Calculated properties

| crystal | case | method | remark | result |
|---|---|---|---|---|
| bare amorphous InGaZnO4 | surface Ga atom (bonded to 4 O, and to F of the adsorbate; 1.9 Å below the adsorbate-free surface's top heavy atom) beside reacted CF2 (split into CF (on Ga and O) and F (on Ga and Zn)), coverage 0.86 per nm² | r²SCAN ΔSCF on r²SCAN+rVV10 geometries | its lab check passed, but had no case like this; one small patch, and a learned potential made the glass; other products may be lower | binding energy offset of the gallium 2p3/2 photoemission peak from the substrate's own peak 0.75 eV; Ga 2p3/2 core-level shift excluding final-state screening, relative to the same line of the substrate 0.32 eV; final-state (screening) contribution to the Ga 2p3/2 binding energy shift from the substrate line 0.43 eV |
| pristine ruthenium (0001) substrate | Ga atom (in CH3Ga; bonded to C, and to 3 Ru of the surface) of reacted GaMe3 (split into CH3Ga (on Ru) and 2 × CH3 (on Ru)), adsorbate coverage of 0.99 per nm² | PBEsol ΔSCF on r²SCAN+rVV10 geometries | not checked against measurements; other products may be lower | core-level Ga 2p3/2 binding-energy shift (relative to Ga bonded to 3 C in gaseous GaMe3, after adding the adsorbate-free surface's work function) -1.83 eV |
| bare (010) face of beta-Ga<sub>2</sub>O<sub>3</sub> | surface Ga atom (bonded to 3 O, and to N of the adsorbate; 0.1 Å below the adsorbate-free surface's top heavy atom) beside the adsorbed product of the step SiMe3(NMe2) → SiMe3* + NMe2*, adsorbate coverage of 0.73 per nm² | HSE06 ΔSCF on r²SCAN+rVV10 geometries | its lab check passed, but had no case like this; the surface is metastable, as it has a lower form; the product may have lower forms | binding energy offset of the gallium 2p3/2 photoemission peak from the substrate's own peak -0.29 eV |
| amorphous SiO2 with 4.1 OH per nm² | Ga atom (bonded to 3 O of the surface) of the adsorbed product of the step O-H* + (O)2GaEt* → (O)3Ga* + C2H6 (earlier: GaEt3 binds at O-H and loses Et as C2H6, then the grafted group loses Et as C2H6 to another O-H), coverage 0.69 per nm² | HSE06 ΔSCF on r²SCAN+rVV10 geometries | not checked against measurements; one small patch, and a learned potential made the glass; the surface is metastable, as it has a lower form; the product may have lower forms | core-level Ga 2p3/2 binding-energy shift (relative to Ga bonded to 3 C in gaseous GaEt3) 2.65 eV |
| surface-hydroxylated (0001) α-Al<sub>2</sub>O<sub>3</sub> (areal density of bridging OH = 15.3 nm⁻²) | Ga atom (bonded to Cl, and to O of the surface) of intact adsorbed GaCl, adsorbate coverage of 0.73 per nm² | HSE06 ΔSCF on r²SCAN+rVV10 geometries | not checked against measurements; partly dissociated, with a bond stretched by over 18% | ΔE<sub>B</sub>(Ga 2p3/2) relative to Cl-bonded Ga in GaCl gas -3.72 eV |